Calculated properties

Compound, Case, Functional, Remark, "Franck–Condon shift dFC in charge state +3, from the geometry of charge state +2 [eV]", "Huang-Rhys parameter for charge state +3, from the relaxed geometry of charge state +2", "Effective phonon energy ħΩ in charge state +3, along the +3/+2 configuration coordinate [meV]", "Franck–Condon shift dFC in charge state +2, from the geometry of charge state +3 [eV]", "Huang-Rhys parameter for charge state +2, from the relaxed geometry of charge state +3", "Effective phonon energy ħΩ in charge state +2, along the +3/+2 configuration coordinate [meV]"
alpha-aluminum(III) oxide, "Mo on the Al site, net spin 0 μB at charge +3 and 1 μB at charge +2", DD-r2SCAN, such values missed their lab check, 1.28, 16, 70, 1.33, 17, 69